- AlN(0001) with 3/4 ML of F (1 ML = one per top-layer Al atom), O atom (bonded to H and C, and to Al of the surface; donating an H bond to F) of intact adsorbed MeOH, surface coverage 1.00 nm⁻²: HSE06 ΔSCF on r2SCAN+rVV10 geometries (remark: its lab check passed, but had no case like this; the slab has an unscreened polarization field; the slab's own field lowers the top's lines by roughly 0.55 eV against the substrate's; a bond of the surface opens) O 1s core ionization energy (relative to the vacuum level of the surface with no adsorbate, calibrated using one experimental peak) 540.13 eV
- bare (101̄0) face of GaN, surface N atom (bonded to 3 Ga, and to Al of the adsorbate; level with the adsorbate-free surface's top heavy atom; one of 2 alike) beside reacted AlCl3 (split into AlCl2 (on Ga and N) and Cl (on Ga)), surface coverage 1.01 nm⁻²: r2SCAN+rVV10 (remark: other products may be lower) shortest N–Ga bond length 1.92 Å, longest N–Ga bond 1.94 Å, N(surface)-Al(adsorbate) bond distance 1.90 Å